DFT results

PBEsol on r2SCAN+rVV10 geometries run on Mo(110)/wz-ZnO(0001)/Mo(110) heterostructure under short-circuit conditions, 8 cation planes, bcc Mo electrodes strained to the film, single domain (remark: the same calculation in r2SCAN+rVV10 missed its lab check; an interface reacted; carriers spilled into the film in r2SCAN+rVV10, so barriers and fields reflect a pinned band edge, not the interface; includes any change in the interface's bonding) finished: change in electron barrier height on polarisation reversal (pointing away from the electrode minus towards it) = -0.04 eV
TASK on r2SCAN+rVV10 geometries run on ferroelectric Pca2_1 ZrO2(001) film sandwiched between W(110) electrodes under short-circuit conditions, 8 cation planes thick, bcc W strained to fit the film, abrupt single-domain model, polarization counted from cubic fluorite, with 1/2 O removed and 1/2 F added for each outermost cation at its top interface, at the top electrode (remark: the same calculation in r2SCAN+rVV10 missed its lab check; includes any change in the interface's bonding) finished: change in electron barrier height on polarisation reversal (pointing away from the electrode minus towards it) = -0.17 eV
TASK on r2SCAN+rVV10 geometries run on a shorted capacitor of wurtzite Al0.67Sc0.33N (0001) between Pt(111) electrodes, 8 cation planes thick, ordered alloy with zigzag chains of the rarer cation, fcc Pt strained to fit the film, abrupt single-domain model, with Ru in place of the metal of the electrode's first plane at its top interface, at the top electrode (remark: the same calculation in r2SCAN+rVV10 missed its lab check; an electrode reconstructed; includes any change in the interface's bonding) finished: change in electron barrier height on polarisation reversal (pointing away from the electrode minus towards it) = -0.26 eV
r2SCAN+rVV10 run on Rh(111)/wz-Al0.86B0.14N(0001)/Rh(111) heterostructure under short-circuit conditions, t_FE = 8 cation layers, ordered alloy (minority-cation zigzag chains), Rh (fcc) strained to the FE, abrupt interfaces, single domain (remark: this method missed its lab check; includes any change in the interface's bonding) finished: change in electron barrier height on polarisation reversal (pointing away from the electrode minus towards it) = 0.91 eV, eff. screening length = 0.030 angstrom
LDA on r2SCAN+rVV10 geometries run on a shorted capacitor of polar (Pca21) Hf0.5Zr0.5O2 (001) between Ti-ended TiN(111) electrodes, 8 cation planes thick, ordered alloy, rock-salt TiN strained to fit the film, single domain, polarization counted from cubic fluorite, with Ge in place of all the outermost cations at its top interface, at the top electrode (remark: the same calculation in r2SCAN+rVV10 missed its lab check; an interface reacted; includes any change in the interface's bonding) finished: change in electron barrier height on polarisation reversal (pointing away from the electrode minus towards it) = 0.58 eV
PBEsol on r2SCAN+rVV10 geometries run on ferroelectric Pca2_1 Hf0.5Zr0.5O2(001) film sandwiched between Ru(0001) electrodes under short-circuit conditions, 8 cation layers, ordered alloy, hcp Ru strained to match the film, abrupt interfaces, single domain, polarization referenced to cubic fluorite (remark: the same calculation in r2SCAN+rVV10 missed its lab check; the electrode is strained by up to 5.9%; includes any change in the interface's bonding) finished: change in electron barrier height on polarisation reversal (pointing away from the electrode minus towards it) = -0.45 eV
RPBE on r2SCAN+rVV10 geometries run on FE Hf0.5Zr0.5O2(111) (Pca2_1) between (111)-oriented platinum plates with no voltage across them, 6 cation planes thick, ordered alloy, fcc Pt strained to fit the film, abrupt single-domain model, polarization counted from cubic fluorite, with 1/2 H added for each outermost cation at its top interface, at the bottom electrode (remark: the same calculation in r2SCAN+rVV10 missed its lab check; an electrode reconstructed; includes any change in the interface's bonding) finished: change in electron barrier height on polarisation reversal (pointing away from the electrode minus towards it) = 0.05 eV
r2SCAN+rVV10 run on ferroelectric Pca2_1 Hf0.5Zr0.5O2(001) film sandwiched between W(110) electrodes under short-circuit conditions, 8 cation planes thick, ordered alloy, bcc W strained to fit the film, abrupt single-domain model, polarization counted from cubic fluorite, with Mo in place of the metal of the electrode's first plane at its top interface, at the bottom electrode (remark: this method missed its lab check; includes any change in the interface's bonding) finished: change in electron barrier height on polarisation reversal (pointing away from the electrode minus towards it) = -0.52 eV, eff. screening length = -0.040 angstrom
PBEsol with a finer k-mesh on r2SCAN+rVV10 geometries run on Mo(110)/wz-Al0.67Sc0.33N(0001)/Mo(110) heterostructure under short-circuit conditions, 8 cation planes thick, ordered alloy with zigzag chains of the rarer cation, bcc Mo strained to fit the film, single domain, with Y in place of all the outermost cations at its top interface, at the bottom electrode (remark: the same calculation in r2SCAN+rVV10 missed its lab check; an interface reacted; carriers spilled into the film in r2SCAN+rVV10, so barriers and fields reflect a pinned band edge, not the interface; includes any change in the interface's bonding) finished: change in electron barrier height on polarisation reversal (pointing away from the electrode minus towards it) = -0.51 eV
PBEsol with a finer k-mesh on r2SCAN+rVV10 geometries run on a shorted capacitor of polar (Pca21) ZrO2 (001) between Mo(110) electrodes, 8 cation planes thick, bcc Mo strained to fit the film, abrupt single-domain model, polarization counted from cubic fluorite, with 1/2 O added for each outermost cation at its top interface, at the top electrode (remark: the same calculation in r2SCAN+rVV10 missed its lab check; includes any change in the interface's bonding) finished: change in electron barrier height on polarisation reversal (pointing away from the electrode minus towards it) = -0.13 eV
PBEsol with a finer k-mesh on r2SCAN+rVV10 geometries run on ferroelectric Pca2_1 Hf0.5Zr0.5O2(001) film sandwiched between Mo(110) electrodes under short-circuit conditions, 8 cation planes thick, ordered alloy, bcc Mo strained to fit the film, abrupt single-domain model, polarization counted from cubic fluorite, with V in place of all the outermost cations and 1/2 O added for each outermost cation at its top interface, at the bottom electrode (remark: the same calculation in r2SCAN+rVV10 missed its lab check; sensitive to spin; includes any change in the interface's bonding) finished: change in electron barrier height on polarisation reversal (pointing away from the electrode minus towards it) = 0.20 eV
PBEsol with a finer k-mesh on r2SCAN+rVV10 geometries run on a shorted capacitor of wurtzite AlN (0001) between Ru(0001) electrodes, 8 cation planes thick, hcp Ru strained to fit the film, abrupt single-domain model, with 1 N added for each outermost cation at its top interface, at the top electrode (remark: the same calculation in r2SCAN+rVV10 missed its lab check; includes any change in the interface's bonding) finished: change in electron barrier height on polarisation reversal (pointing away from the electrode minus towards it) = 0.06 eV
TASK on r2SCAN+rVV10 geometries run on a shorted capacitor of polar (Pca21) ZrO2 (001) between Hf(0001) electrodes, 8 cation planes thick, hcp Hf strained to fit the film, abrupt single-domain model, polarization counted from cubic fluorite (remark: the same calculation in r2SCAN+rVV10 missed its lab check; includes any change in the interface's bonding) finished: change in electron barrier height on polarisation reversal (pointing away from the electrode minus towards it) = 0.12 eV
RPBE on r2SCAN+rVV10 geometries run on ferroelectric Pca2_1 Hf0.5Zr0.5O2(001) film sandwiched between Au(111) electrodes under short-circuit conditions, film thickness 8 cation planes, chemically ordered alloy, face-centered cubic gold strained in-plane to match the film, atomically sharp interfaces, single-domain state, P measured from cubic fluorite (remark: the same calculation in r2SCAN+rVV10 missed its lab check; an electrode reconstructed; includes any change in the interface's bonding) finished: change in electron barrier height on polarisation reversal (pointing away from the electrode minus towards it) = -0.10 eV
PBEsol with a finer k-mesh on r2SCAN+rVV10 geometries run on orthorhombic (Pca2_1) HfO2(001) ferroelectric capacitor with C-terminated TaC(111) electrodes at zero bias, 8 cation planes thick, rock-salt TaC strained to fit the film, single domain, polarization counted from cubic fluorite (remark: the same calculation in r2SCAN+rVV10 missed its lab check; an electrode reconstructed; an interface reacted; includes any change in the interface's bonding) finished: change in electron barrier height on polarisation reversal (pointing away from the electrode minus towards it) = -0.83 eV
PBEsol on r2SCAN+rVV10 geometries run on orthorhombic (Pca2_1) Hf0.5Zr0.5O2(001) ferroelectric capacitor with O-terminated IrO2(100) electrodes at zero bias, 8 cation planes thick, ordered alloy, rutile IrO2 strained to fit the film, abrupt single-domain model, polarization counted from cubic fluorite, with 1/2 O added and 1/2 H added for each outermost cation at its top interface, at the bottom electrode (remark: the same calculation in r2SCAN+rVV10 missed its lab check; sensitive to spin; includes any change in the interface's bonding) finished: change in electron barrier height on polarisation reversal (pointing away from the electrode minus towards it) = 1.84 eV
PBEsol with a finer k-mesh on r2SCAN+rVV10 geometries run on wurtzite GaN(0001) film sandwiched between N-terminated VN(111) electrodes under short-circuit conditions, 8-cation-layer monodomain film, abrupt interfaces, NaCl-type VN strained to match (remark: the same calculation in r2SCAN+rVV10 missed its lab check; an electrode reconstructed; sensitive to spin; includes any change in the interface's bonding) finished: change in electron barrier height on polarisation reversal (pointing away from the electrode minus towards it) = -0.24 eV
TASK on r2SCAN+rVV10 geometries run on polar o-phase (Pca21) Hf0.5Zr0.5O2(001) with RuAl(110) top and bottom contacts shorted together, 8 cation planes thick, ordered alloy, CsCl-type RuAl strained to fit the film, abrupt single-domain model, polarization counted from cubic fluorite, with 1 O added for each outermost cation at its top interface, at the bottom electrode (remark: the same calculation in r2SCAN+rVV10 missed its lab check; an electrode reconstructed; includes any change in the interface's bonding) finished: change in electron barrier height on polarisation reversal (pointing away from the electrode minus towards it) = -0.16 eV
RPBE on r2SCAN+rVV10 geometries run on wurtzite Al0.86B0.14N(0001) film sandwiched between Ta-terminated TaN(111) electrodes under short-circuit conditions, rock-salt TaN contacts strained to fit a film 8 cation layers thick, ordered alloy with the less common cation in zigzag chains, single polarization domain (remark: the same calculation in r2SCAN+rVV10 missed its lab check; an interface reacted; includes any change in the interface's bonding) finished: change in electron barrier height on polarisation reversal (pointing away from the electrode minus towards it) = -0.10 eV
RPBE on r2SCAN+rVV10 geometries run on orthorhombic (Pca2_1) HfO2(001) ferroelectric capacitor with Ti-terminated TiN(111) electrodes at zero bias, 8 cation planes thick, rock-salt TiN strained to fit the film, abrupt single-domain model, polarization counted from cubic fluorite, with 1 O added for each outermost cation at its top interface, at the top electrode (remark: the same calculation in r2SCAN+rVV10 missed its lab check; includes any change in the interface's bonding) finished: change in electron barrier height on polarisation reversal (pointing away from the electrode minus towards it) = 0.63 eV
PBEsol with a finer k-mesh on r2SCAN+rVV10 geometries run on orthorhombic (Pca2_1) ZrO2(001) ferroelectric capacitor with C-terminated TaC(111) electrodes at zero bias, t_FE = 8 cation layers, B1-TaC strained to the FE lattice, abrupt monodomain model, P vs. cubic fluorite (remark: the same calculation in r2SCAN+rVV10 missed its lab check; an electrode reconstructed; includes any change in the interface's bonding) finished: change in electron barrier height on polarisation reversal (pointing away from the electrode minus towards it) = -0.36 eV
PBEsol with a finer k-mesh on r2SCAN+rVV10 geometries run on TiC(110)/wz-AlN(0001)/TiC(110) stack in short circuit, film with 8 cation planes, rocksalt TiC coherently strained to it, no domain walls (remark: the same calculation in r2SCAN+rVV10 missed its lab check; an electrode reconstructed; an interface reacted; includes any change in the interface's bonding) finished: change in electron barrier height on polarisation reversal (pointing away from the electrode minus towards it) = 0.39 eV
RPBE on r2SCAN+rVV10 geometries run on a shorted capacitor of polar (Pca21) HfO2 (111) between Ni(111) electrodes, 6 cation planes thick, fcc Ni strained to fit the film, abrupt single-domain model, polarization counted from cubic fluorite (remark: the same calculation in r2SCAN+rVV10 missed its lab check; includes any change in the interface's bonding) finished: change in electron barrier height on polarisation reversal (pointing away from the electrode minus towards it) = -0.04 eV
LDA on r2SCAN+rVV10 geometries run on a shorted capacitor of wurtzite Al0.86Sc0.14N (0001) between N-ended WN(0001) electrodes, 8 cation planes thick, ordered alloy with zigzag chains of the rarer cation, NiAs-type WN strained to fit the film, abrupt single-domain model (remark: the same calculation in r2SCAN+rVV10 missed its lab check; an electrode reconstructed; includes any change in the interface's bonding) finished: change in electron barrier height on polarisation reversal (pointing away from the electrode minus towards it) = -0.28 eV